Computed values

Compound	Space group	System	Functional	N(E) within ~0.4 eV of E_F [states/eV per atom]
TiMoAlN	P-3m1	neutral Mo vacancy, 32-atom cell	r2SCAN	0.411